Computed values

Mo/Ta(110) (single adatom, 3% biaxial compression); r2SCAN+rVV10; shortest distance to an Ta atom at the transition state of the lowest-barrier hop 2.43 Å; hTS of the easiest hop (zero at the clean surface's outermost atom) 1.82 Å; net atomic charge from Bader analysis at the saddle of the easiest hop -0.38 e; abs(μ_spin) on the adatom (Hirshfeld, easiest-hop saddle) 0.76 μ_B